Simulation summary

crystal  space group  case  functional  remark  result
Pd2NiCo4Fe  #8  -  r2SCAN  -  mean nearest-neighbour (NN) distance of palladium for a coordination number of 12 2.599 Å; mean nearest-neighbour (NN) distance of nickel for a coordination number of 12 2.580 Å
CaSc4Pd5  P4/mmm  (110) surface, 4.7 Å film  r2SCAN+D3(BJ)-ATM  -  DOS within ~0.2 eV of EF 0.658 states/eV per atom
CoZrSi2  #71  vanadium replacing Zr (14-fold site), 1 out of 8  r2SCAN  -  unit-cell parameter a 3.864 Å; unit-cell edge length b 8.117 Å; unit cell dimension c 14.78 Å; mean distance between the dopant and its 14 nearest neighbours 3.035 Å; lattice volume change on a per-atom basis -0.410 %
Sn2Si5C6Ge  #160  B_{C} center (site 6 of 6), doped with 5.56% boron  optB86b-vdW  -  DOS within ~0.4 eV of EF 0.089 states/eV per atom
NiPt2Ir3  #2  -  r2SCAN+rVV10  -  DOS within ~0.4 eV of EF 1.240 states/eV per atom
Ba2AsH  P4/nmm  -  r2SCAN  -  directional harmonic mean hole mass ⟨1/mh*⟩⁻¹ 0.450 m_0
SnSi2N4  #11  -  GFN1-xTB (tight binding)  doubtful: it relaxed to a cell whose proportions differ from the given one's by over 8%  average volume per atom 12.2 Å³ per atom
RhTiAs  #216  -  SevenNet-0 (machine-learned potential)  -  ΔHf -0.85 eV atom⁻¹
NiPt2Mg8 (110)  #12  12.8-Å-thick slab  r2SCAN  -  specific surface energy 1.07 J/m²
SiSn  #8  Sb_{Sn} center (site 5 of 5), 1 out of 15  PET-OMat-S (machine-learned potential)  -  substitutional energy 0.44 eV
PdHo2BaO5  #127  -  HSE06  -  maximum site-projected spin moment 3.943 μ_B
Ta4ZrHf  #216  -  TASK  -  DOS within ~0.4 eV of EF 1.830 states/eV per atom